DFT-r2SCAN run on LuNi(010) surface (Pnma), 8.0 Å thick film finished: work function Φ = 3.68 eV
DFT-PBEsol run on YHf4Co5(101) surface (P4/mmm), 9.2 Å thick film finished: work function Φ = 3.90 eV
r²SCAN+SOC run on Pt5Al (P-62m), (10-10) surface, 8.3 Å film finished: work function Φ = 5.32 eV
DFT-HSE06 run on AuAl8(001) surface (I4/mmm), 4.0 Å thick film finished: work function Φ = 4.45 eV
HISS run on ScCo6Ge6(10-11) surface (P6/mmm), 7.5 Å thick film finished: work function Φ = 5.10 eV
DFT-PBEsol run on Sc4Ir2Rh(0001) surface (R-3m), 21.9 Å thick film finished: work function Φ = 2.87 eV
HSEsol run on La2Pd6B (R-3m), (0001) surface, 10.3 Å film (remark: doubtful) finished: work function Φ = 3.96 eV
DFT-HSE06 run on Pd3In(311) surface (Pm-3m), 7.2 Å thick film finished: work function Φ = 4.49 eV
DFT-HSE06 run on Y2CoAg(110) surface (P4/mmm), 7.1 Å thick film (remark: doubtful) finished: work function Φ = 3.13 eV
DFT-HSE06 run on TaPt2Si3, (010) film, about 9 Å thick (on the ordered crystal's own axes) finished: work function Φ = 4.12 eV
HISS run on Mg5Rh4In(110) surface (P4/mmm), 6.6 Å thick film finished: work function Φ = 4.29 eV
DFT-PBEsol run on SmSF (P4/nmm), (100) surface, 5.8 Å film finished: work function Φ = 5.44 eV
DFT-PBEsol run on MgAg8Sn2(110) surface (C2/m), 3.9 Å thick film finished: work function Φ = 4.49 eV
DFT (LDA) run on Sc2TaNbGe2(001) surface (P-4m2), 22.1 Å thick film finished: work function Φ = 2.94 eV
DFT (LDA) run on Sc3Pt2(10-10) surface (P-3m1), 3.9 Å thick film finished: work function Φ = 3.71 eV
vdW-DF3-opt1 run on VNiGa (I4mm), (110) surface, 3.8 Å film finished: work function Φ = 4.68 eV
DFT (LDA) run on La2Rh2Zn, (001)-cut slab, ca. 12 Å thick, in the ordered crystal's own setting, outermost Rh sites occupied by Pt finished: work function Φ = 3.99 eV
r²SCAN+rVV10 run on LuCoH3(100) surface (Cmcm), 5.3 Å thick film finished: work function Φ = 3.07 eV
DFT-r2SCAN run on Nb3W2Mo4(10-10) surface (P-3m1), 11.7 Å thick film finished: work function Φ = 3.92 eV
r²SCAN+SOC run on TaPt5 (Cmmm), (100) surface, 9.8 Å film finished: work function Φ = 5.16 eV
BEEF-vdW run on FePdAl2 (P4/mmm), (110) surface, 4.1 Å film finished: work function Φ = 4.61 eV
DFT-PBEsol run on La4N2O(11-20) surface (R-3m), 7.2 Å thick film finished: work function Φ = 2.62 eV
DFT-r2SCAN run on Y3AlSe2(001) surface (Immm), 19.0 Å thick film finished: work function Φ = 2.71 eV
r²SCAN+SOC run on Ba2SrMg(110) surface (P4mm), 12.0 Å thick film finished: work function Φ = 2.48 eV
DFT-PBEsol run on NpOS(100) surface (P4/nmm), 5.6 Å thick film (remark: doubtful) finished: work function Φ = 4.67 eV
HSEsol run on TiSi(100) surface (Cmmm), 16.2 Å thick film finished: work function Φ = 3.89 eV
DFT-r2SCAN run on AgCu9 (C2/m), (100) surface, 16.2 Å film finished: work function Φ = 4.24 eV
DFT-HSE06 run on LaPdAuSn2 (P21/m), (010) surface, 9.2 Å film finished: work function Φ = 4.16 eV
DFT-HSE06 run on Hf3Co2Au3 (P-62m), (10-10) surface, 18.0 Å film finished: work function Φ = 3.83 eV
DFT-r2SCAN run on HfW2RuO8(010) surface (Cmm2), 10.3 Å thick film finished: work function Φ = 4.14 eV
WC run on Ag2RuBr6, ultrathin sheet finished: work function Φ = 5.95 eV
rMS-RPBEl run on IrSb2(001) surface (P2_1/c), 6.1 Å thick film (remark: doubtful) finished: work function Φ = 4.14 eV